Computed values

[MACE-MPA-0 (machine-learned potential)] Cs₂MnBr₆ (Fm3̄m, cubic): bulk modulus = 7 GPa
[r2SCAN meta-GGA] HfZr3CN3 (P4mm), (110) surface, 4.6 Å film: mean distance to the nearest neighbour = 2.205 Å, distance between the film's outermost nuclei = 2.412 Å, shortest distance between two atoms = 2.102 Å
[HSEsol] Au₄Si (110) (I4̄2m, tetragonal), 8.0 Å thick (remark: doubtful: it includes the strain energy of another functional's geometry): surface energy = 1.01 J/m2
[GGA-PBEsol] Ag2ClBr (Fmm2), (010) surface, 11.8 Å film: theoretical band gap = 1.62 eV
[AM05] SrCo4O8 (R-3m): density of states within about 0.4 eV of the Fermi level = 0.788 states/eV per atom, spin polarisation near the Fermi level = -45.32 %, largest spin moment on one atom = 0.429 μB
[r2SCAN+D3(BJ)] ZrSSe (P63mc), neutral Se vacancy, 24-atom cell (remark: doubtful: the moment doesn't fit the electron count, so bands are partly filled on this k-mesh): net spin moment of the cell = 1.777 μB, largest spin moment on one atom = 0.240 μB
[GGA-PBEsol] Ti₃Si₂ (P4/mbm, tetragonal), neutral nitrogen in an interstitial position (Nᵢ), 30-atom cell, Ti-rich growth conditions: formation energy = -2.58 eV
[RPA@r2SCAN] Nb₄BC₇ (P6̄m2, hexagonal) (remark: doubtful: the cell and its end members may not have kept one structure): energy of mixing from NbB2 and NbC2 in the P63/mmc structure = -71.05 meV/atom
[PBEsol+D3(BJ)] Cu₂ZnSiS₄ (copper zinc silicon sulfide) (Pmn2₁, orthorhombic): theoretical widest gap near the Fermi level = 1.202 eV, theoretical gap between filled and empty levels = 1.202 eV; vs observed: optical gap = 3.25 eV (orthorhombic wurtz-stannite, optical band edge)
[HSE06 hybrid DFT] KNa₂Au₃P₂ (R3̄m, rhombohedral), arsenic-for-phosphorus substitution (As_P), substitution level 1/16: substitution energy = -0.07 eV
[r2SCAN meta-GGA] ZrTi2Co3Cu6 (Fmmm): volume = 12.4 Å³/atom
[r2SCAN+SOC] TiRh2 (Pnma), (100) surface, 10.5 Å film (remark: doubtful: it includes the strain energy of another functional's geometry): surface energy = 2.61 J/m2